DFT results

crystal & system & theory & remark & adsorption energy (negative if bound) [eV] \\
\hline
H$_2$O on hydroxylated α-cristobalite SiO$_2$(101) with 4.9 Q3 silanols per nm² & intact molecule, surface coverage 0.61 nm^-2 & RPBE-D3//r2SCAN+rVV10 & the same calculation in r2SCAN+rVV10 missed its lab check & -0.58 \\
SiH3 adsorbed on Si(100)-(2×1), with one H on each dimer atom & coverage 0.85 per nm², intact & HSE06-D3//r2SCAN+rVV10 & not checked against measurements; a bond of the surface opens & -0.93 \\
TaF$_5$ adsorbate on non-crystalline HfO$_2$ with an areal density of 6.7 OH groups per nm² & intact molecule, surface coverage 0.84 nm^-2 & HSE06-D3//r2SCAN+rVV10 & not checked against measurements; one small patch, and a learned potential made the glass; counts from the monomer, though the vapour can be largely dimers & -2.36 \\
ZrCl$_4$ adsorbed on the fluorinated α-Al$_2$O$_3$(0001) surface with a bridging F density of 15.3 nm⁻² & intact molecule, surface coverage 0.73 nm^-2 & RPA@PBEsol//r2SCAN+rVV10 & not checked against measurements & -0.25 \\